| Crystal | System | Functional | Remark | Adsorption energy (negative if bound) [eV] |
|---|---|---|---|---|
| SiH2(NHtBu)2 adsorbed on hydroxylated monoclinic HfO2(-111), with 2.3 terminal OH, 2.3 bridging OH and 2.3 H2O per nm² | coverage 0.76 per nm², intact | RPBE-D3//r2SCAN+rVV10 | not checked against measurements | -1.12 |